Zr2TaSi9C12 (P31m) by GFN1-xTB (tight binding) -> density of states within about 0.4 eV of the Fermi level 0.257 states/eV per atom, energy of mixing from TaSi3C4 and ZrSi3C4 in the P3m1 structure -132.9 meV/atom
ZrNbF6 (Fm-3m) by DFT-r2SCAN (remark: doubtful) -> density of states within about 0.4 eV of the Fermi level 0.845 states/eV per atom
MnP-type PtSi, Zn_Pt, doped with 12.5% zinc by DFT-PBEsol -> density of states within about 0.4 eV of the Fermi level 0.284 states/eV per atom
WVC2 (Pmm2), B_C (next to 4 V and 2 W), doped with 25% boron by SCAN -> density of states within about 0.4 eV of the Fermi level 0.773 states/eV per atom
Te5S3 (Pm-3m) by optB88-vdW -> density of states within about 0.4 eV of the Fermi level 0.606 states/eV per atom, highest zone-centre vibration of the computed cell 210.7 cm⁻¹
WMoP2As2 (Cm), Te_As (5-fold site), doped with 25% tellurium by DFT-r2SCAN -> density of states within about 0.4 eV of the Fermi level 0.288 states/eV per atom
Ru5Ir (P-6m2), Ag substituting for Ru (site 2 of 3), 2.22% Ag by DFT-PBEsol -> density of states within about 0.4 eV of the Fermi level 0.811 states/eV per atom
TaMo3N4 (P-3m1), neutral v_Ta, calculated in a cell of 32 atoms by DFT-PBE -> density of states within about 0.4 eV of the Fermi level 0.387 states/eV per atom
CaLaCd2 (Fm-3m) by WC -> density of states within about 0.4 eV of the Fermi level 0.716 states/eV per atom
sudovikovite (PtSe2), neutral Pt_Se, 27-atom supercell at +2.4% (0001) epitaxial strain by rev-vdW-DF2 -> density of states within about 0.4 eV of the Fermi level 0.260 states/eV per atom
Ta3B2 (P4/mbm), neutral v_B, calculated in a cell of 30 atoms by DFT-PBE -> density of states within about 0.4 eV of the Fermi level 0.365 states/eV per atom
alpha-NiS(11-20) slab (P63/mmc), t_film = 5.1 Å by DFT-PBEsol -> density of states within about 0.4 eV of the Fermi level 0.772 states/eV per atom
SnSi3GeC3 (Cm) by GFN1-xTB (tight binding) -> density of states within about 0.4 eV of the Fermi level 0.067 states/eV per atom
Cd3AgZn4 (Im-3m) by vdW-DF2 -> density of states within about 0.4 eV of the Fermi level 0.286 states/eV per atom
Ta2NbCN2 (Amm2), Zr_Ta, doped with 25% zirconium by DFT-PBEsol -> density of states within about 0.4 eV of the Fermi level 0.335 states/eV per atom
Hf2NbN3 (Cmcm) by DFT-PBEsol (remark: doubtful) -> density of states within about 0.4 eV of the Fermi level 0.367 states/eV per atom
ScNbS2Se2 (P3m1), neutral S_i, calculated in a cell of 24 atoms by PBE+D3(BJ) -> density of states within about 0.4 eV of the Fermi level 0.349 states/eV per atom
TiPdGe (P31m), neutral Ti vacancy, 27-atom cell by DFT-PBE -> density of states within about 0.4 eV of the Fermi level 0.646 states/eV per atom
AlVC2 (P3m1), with +2% equibiaxial strain parallel to (0001) in the ordered crystal's frame by DFT-PBE -> density of states within about 0.4 eV of the Fermi level 0.352 states/eV per atom
FePd (R-3m), Co_Fe, 1 out of 16 by DFT-PBEsol -> density of states within about 0.4 eV of the Fermi level 0.936 states/eV per atom, spin polarisation near the Fermi level -61.14 %, net spin moment of the cell 49.23 μB, largest spin moment on one atom 2.863 μB
KCu4Se3 (P4/mmm) by AM05 -> density of states within about 0.4 eV of the Fermi level 0.477 states/eV per atom
Ni3Cu3Sb2 (P-4m2), Si_Sb (next to 4 Cu and 8 Ni), doped with 25% silicon by r²SCAN+SOC -> density of states within about 0.4 eV of the Fermi level 0.512 states/eV per atom
TiTaO4 (I41md), Mn_Ti, 1 out of 6 by DFT-PBE -> density of states within about 0.4 eV of the Fermi level 0.349 states/eV per atom, spin polarisation near the Fermi level 60.27 %, net spin moment of the cell 8.97 μB, largest spin moment on one atom 3.934 μB
Zr4Ti4N5 (P-4m2), Pb_Ti (site 1 of 2), 1 out of 8 by DFT-r2SCAN -> density of states within about 0.4 eV of the Fermi level 0.523 states/eV per atom
GeSi2C2Sn (P3m1) by DFT-PBEsol -> density of states within about 0.4 eV of the Fermi level 0.125 states/eV per atom
HfNbAlC (P-6m2) by DFT-r2SCAN -> density of states within about 0.4 eV of the Fermi level 0.295 states/eV per atom
NaTl-type LiGa by DFT-PBEsol -> density of states within about 0.4 eV of the Fermi level 0.202 states/eV per atom
CoPt2NiSi4 (Pm), under +0.5% of biaxial strain in the (001) plane (on the ordered crystal's own axes) by DFT-PBE -> density of states within about 0.4 eV of the Fermi level 0.275 states/eV per atom
Hf3ZrN4 (Pm-3m) by DFT-PBEsol -> density of states within about 0.4 eV of the Fermi level 0.305 states/eV per atom, highest zone-centre vibration of the computed cell 528.2 cm⁻¹, energy of mixing from HfN and ZrN in the Fm-3m structure 0.359 meV/atom
Mo2CuAl5 (P4/mmm), V substituting for Mo (next to 8 Al and 4 Cu), 25% V by LDA (VWN) (remark: doubtful) -> density of states within about 0.4 eV of the Fermi level 0.326 states/eV per atom
Ta3NbS8 (Pmm2), Cl substituting for S (site 1 of 4), 1 in 16 by PBE+D3(BJ) -> density of states within about 0.4 eV of the Fermi level 0.551 states/eV per atom
TiNbCN (R3m), neutral v_Nb, calculated in a cell of 28 atoms by DFT-PBEsol -> density of states within about 0.4 eV of the Fermi level 0.287 states/eV per atom